Calculated properties

Ru(0001) (clean surface), reaction HfCl4 → HfCl3* + Cl* at a full inhibitor layer of iodoethane (bound by EtI → C2H4* + I* + ½ H2; 2.5 per nm²), less one molecule per cell,, surface cell area 1.57 nm²
functional: rev-vdW-DF2//r2SCAN+rVV10
remark: not checked against measurements
ΔE_rxn (separated reactants → adsorbed products): -2.23 eV

the reaction cyclo[CCCCCH(O)CH]* → CCHCH(O)CCC* on Mo(110)
functional: RPBE//rev-vdW-DF2
remark: not checked against measurements
surface reaction energy ΔE, each adsorbate in its own cell: -0.87 eV